Calculated properties

We ran SevenNet-l3i5 (machine-learned potential) on Ba2SrFe2PbO9 (P-3m1) (remark: doubtful: the cell and its end members may not have kept one structure) and found that its Ba3Fe2PbO9–Sr3Fe2PbO9 mixing energy (P-3m1 endmembers as reference) is -2.567 meV/atom.